Simulation summary

beta-Ag2Te (space group P21/c) | r2SCAN | ρ_calc: 8.25 g/cc | energy of cohesion: 2.76 eV/atom | density of states at the Fermi level: 0.01 per eV per atom [lab value: density 8.405 g/cm³ (III, hessite, monoclinic, 298 K, natural mineral), cohesive energy 2.82 eV per atom (heats of formation)]